Calculated properties

Calculations on CuCp(P(CH3)3)/H2 thermal ALD of Cu on Cu(111) (doses: 10 Pa for 2 s then 100 Pa for 10 s, with 5 s purges) with a mean-field microkinetic model on rev-vdW-DF2 (worse than guessing on published processes) (remark: this model missed its lab check; the precursor already loosens a ligand as it lands; the model has no sink for the precursor's carbon, so any that stays limits growth; no sign that the precursor is stable; the precursor may go on decomposing, so the real window may end far lower; the film may be impure) yield a highest temperature of the ALD window (scanned from 50 to 400 °C) of 400 °C.

With HSE06, we obtain for an As dopant on an O site in alpha-Al2O3 (total spin moment of 1 μB in the +2 charge state and 0 μB in the +1 charge state) (remark: one charge is never the lowest (negative U); such barriers missed their lab check, and real ones can be far lower) a classical capture barrier from the configuration-coordinate curves (electron capture at charge +2) of 2.26 eV, a Marcus capture barrier (electron capture at charge +2) of 2.42 eV, a classical capture barrier from the configuration-coordinate curves (hole capture at charge +1) of 0.69 eV and a Marcus capture barrier (hole capture at charge +1) of 0.46 eV.

Calculations on the reaction B(C2H5)2* → BH(C2H5)* + C2H4(g) (β-hydride elimination; the group's β H atom goes to the B atom that bore the alkyl) at the two atoms of one dimer (Ge-B(C2H5)2 and Ge-H) on otherwise H-covered Si(001)-2×1, with its top layer of Ge (cell area 2.36 nm²) with RPBE//r2SCAN+rVV10 (remark: not checked against measurements; no saddle was found) yield an activation barrier of 1.14 eV.

With rev-vdW-DF2, we obtain for the band of the antisymmetric Ru-C stretch of CH bonded to two C and Ru (mixed with the skeletal bend at C bonded to three C and Ru; skeletal bend at CH bonded to two C and Ru; the lower in wavenumber of 2 such; one mode per cell) at the reacting site after the step Ru(EtCp)2 → C14H17Ru* + H* (Ru(EtCp)2 dissociates at a C-H bond of an ethyl's CH3) on Ir(111), with a quarter layer of O in fcc hollows (2×2) (1.0 nm² cell) (remark: such values missed their lab check in r2SCAN+rVV10; the product may have lower forms) a harmonic wavenumber of 394 cm-1.

Calculations on an O atom (neighbours Ga at 1.87 Å (which has 4 O), Ga at 1.91 Å (4 O), In at 2.33 Å (6 O), In at 2.37 Å (7 O); 3.96 Å from the defect) at an O vacancy (charge 0; the missing O was bonded to 3 In and 1 Ga; nearest metals In at 2.0 Å, In at 2.1 Å, In at 2.1 Å, Ga at 2.3 Å and Ga at 4.0 Å) in amorphous InGaO_x (In/Ga = 2/1) with LAK ΔSCF on r2SCAN geometries (remark: not checked against measurements; a learned potential made the glass; it may ionize in a larger cell) yield a core-level O 1s binding-energy shift (relative to its element's mean in the defect-free film) of 0.36 eV.

With TASK, we obtain for an undercoordinated C site (three Si neighbors, one dangling bond) to which Cl has been added near the boundary between Al2O3 and 4H-SiC(0001) (1.0 Å inside 4H-SiC from interface 2, Al2O3/4H-SiC on the (000-1) C face) (remark: one site in one model; a metastable level in HSE06; a lower structure may be missing; includes a wider rearrangement of the stack; involves a charge that breaks a bond of the interface's own; the carrier is trapped on other atoms nearby; the same calculation in HSE06 missed its lab check) a transition level above valence band of 4H-SiC (0/-2) of 0.37 eV and a transition level above valence band of 4H-SiC (-1/-2) of 0.10 eV.

Calculations on gaseous TeMe(NEt2) (name: (diethylamido)(methyl)tellurium) with G0W0@ωB97X-D3(BJ)//ωB97X-D3(BJ) (remark: not checked against measurements) yield a binding energy of occupied level 8 (counted from the highest, with levels of like energy grouped) of 14.3 eV, a binding energy of occupied level 9 (counted from the highest, with levels of like energy grouped) of 14.4 eV, a binding energy of occupied level 10 (counted from the highest, with levels of like energy grouped) of 15.2 eV, a binding energy of occupied level 11 (counted from the highest, with levels of like energy grouped) of 15.8 eV, a binding energy of occupied level 12 (counted from the highest, with levels of like energy grouped) of 16.0 eV and a binding energy of occupied level 13 (counted from the highest, with levels of like energy grouped) of 17.8 eV.

With RPBE//r2SCAN+rVV10, we obtain for the reaction N-H* + Ta(NMe2)5 → N-Ta(NMe2)4* + HNMe2 (first ligand exchange) on TiN(111), with a full layer of NH in the places of the next N (0.93 nm² supercell) (remark: not checked against measurements; includes a rearrangement after desorption) a desorption energy of the gaseous product of -2.18 eV.